Calculations on the reaction RuCp2* + H* → Ru(Cp)* + CpH* on Ru(10-15) with r2SCAN+rVV10//rev-vdW-DF2 (remark: the same calculation in rev-vdW-DF2 missed its lab check; only an estimate, as no saddle converged) yield an activation barrier with respect to the separately adsorbed reactants of 1.52 eV.
Calculations on Zn(C2H5)2F_ads + MoOF3_ads → MoO(C2H5)F3_ads + Zn(C2H5)F_ads over Mo(110) with RPBE//rev-vdW-DF2 (remark: a bond is so stretched that an adsorbate may be little more than its pieces; the barrier may be far too high, as the path may not begin at the reactant's lowest pose; only an estimate, as no saddle converged) yield an activation barrier with respect to the separately adsorbed reactants of 1.59 eV.
With rev-vdW-DF2, we obtain for the elementary step CH3C(O)O* + O* → CH2C(O)O* + OH* on Rh(211) (remark: this method missed its lab check) an activation barrier with respect to the separately adsorbed reactants of 1.55 eV.